Compound; System; Method; Remark; Result
clean Ru(0001); "C atom (in C4O4W; bonded to O and W; one of 2 alike) of the adsorbed product of the step W(CO)5* → W(CO)4* + CO* (earlier: W(CO)6 dissociates at its bond to CO), coverage = 0.99/nm2"; RPBE ΔSCF on r2SCAN+rVV10 geometries; "its lab check passed, but had no case like this; the product may have lower forms"; C 1s core-electron binding energy (CEBE) from EF on a scale anchored to one measured line 285.56 eV
hydroxylated monoclinic HfO₂(1̄11) surface (2.3 terminal OH/nm², 2.3 bridging OH/nm²); C atom (bonded to H, O and C, and to O of the surface) of intact adsorbed MeCHO, coverage = 0.76/nm2; PBEsol ΔSCF on r2SCAN+rVV10 geometries; "its lab check passed, but had no case like this; a bond of the surface opens"; EB(C 1s) (adsorbate-free surface E_vac = 0, calibrated to one experimental line) 292.38 eV
0.25 ML O(fcc)/Ir(111)-(2×2); "C atom (bonded to 3 H and N; one of 8 alike) of intact adsorbed Zr(NMe2)4, coverage = 0.98/nm2"; r2SCAN ΔSCF on r2SCAN+rVV10 geometries; its lab check passed, but had no case like this; C 1s core-electron binding energy (CEBE) from EF on a scale anchored to one measured line 284.37 eV
Si(100)-(2×1) with one OH and one H coadsorbed on each dimer in a non-alternating arrangement along the row; "C atom (bonded to 3 H and Al; one of 2 alike) of intact adsorbed AlMe2(OiPr), coverage = 0.85/nm2"; r2SCAN ΔSCF on r2SCAN+rVV10 geometries; its lab check passed, but had no case like this; EB(C 1s) (adsorbate-free surface E_vac = 0, calibrated to one experimental line) 287.16 eV
bare α-Al2O3(0001); C atom (bonded to 3 H and C) of intact adsorbed Pt(MeCp)Me3, coverage 0.73 per nm²; PBEsol ΔSCF on r2SCAN+rVV10 geometries; its lab check passed, but had no case like this; EB(C 1s) (adsorbate-free surface E_vac = 0, calibrated to one experimental line) 290.09 eV
clean Co(0001); "C atom (in C4H9S; bonded to 3 H and C) of reacted BuSH (split into C4H9S (on Co) and H (on Co)), coverage = 1.19/nm2"; RPBE ΔSCF on r2SCAN+rVV10 geometries; "its lab check passed, but had no case like this; other products may be lower; the hole is probably overscreened in this small cell"; C 1s core-electron binding energy (CEBE) from EF on a scale anchored to one measured line 284.60 eV
amorphous SiO₂ with a surface Si-CH₃ density of 4.1 nm⁻²; "C atom (in a molecule with no bond to the surface; bonded to H, O and C) of intact adsorbed benzaldehyde, coverage = 0.69/nm2"; PBEsol ΔSCF on r2SCAN+rVV10 geometries; "its lab check passed, but had no case like this; one small patch, and a learned potential made the glass; at best metastable, as a reacted form is lower"; EB(C 1s) (adsorbate-free surface E_vac = 0, calibrated to one experimental line) 291.70 eV
bare C54-TiSi2(001); C atom (bonded to H and 2 C, and to Ti of the surface) of intact adsorbed MgCp2, coverage 0.64 per nm²; PBEsol ΔSCF on r2SCAN+rVV10 geometries; "its lab check passed, but had no case like this; the thin slab distorts; the surface is metastable, as it has a lower form; partly dissociated, with a bond stretched by over 18%"; C 1s core-electron binding energy (CEBE) from EF on a scale anchored to one measured line 284.18 eV
a-InGaZnO₄ (6.9 OH/nm²); "C atom (in C8H25N4Zr; bonded to 3 H and N; one of 8 alike) of reacted Zr(NMe2)4 (turned into C8H25N4Zr (with H from the slab, on Ga and O)), coverage = 0.86/nm2"; r2SCAN ΔSCF on r2SCAN+rVV10 geometries; "its lab check passed, but had no case like this; one small patch, and a learned potential made the glass; the surface is metastable, as it has a lower form; other products may be lower"; EB(C 1s) (adsorbate-free surface E_vac = 0, calibrated to one experimental line) 290.37 eV
clean Mo(110); "C atom (in CH3In; bonded to 3 H and In) of reacted InMe3 (split into CH3In (on Mo) and 2 × CH3 (on Mo)), coverage = 0.89/nm2"; r2SCAN ΔSCF on r2SCAN+rVV10 geometries; "its lab check passed, but had no case like this; other products may be lower; a charge-transfer final state, so the main line may lie higher"; C 1s core-electron binding energy (CEBE) from EF on a scale anchored to one measured line 283.56 eV
β-Si₃N₄(0001) surface with 6.0 NH₂ and 6.0 NH groups per nm²; "C atom (bonded to 3 H and C; one of 3 alike) of intact adsorbed GaEt3, coverage = 0.67/nm2"; HSE06 ΔSCF on r2SCAN+rVV10 geometries; its lab check passed, but had no case like this; EB(C 1s) (adsorbate-free surface E_vac = 0, calibrated to one experimental line) 288.44 eV
bare W(110); "C atom (in C8H13Pt; bonded to 3 H and Pt, and to W of the surface) of reacted Pt(MeCp)Me3 (split into C8H13Pt (on W) and CH3 (on W)), coverage 0.88 per nm²"; PBEsol ΔSCF on r2SCAN+rVV10 geometries; "its lab check passed, but had no case like this; other products may be lower"; C 1s core-electron binding energy (CEBE) from EF on a scale anchored to one measured line 284.00 eV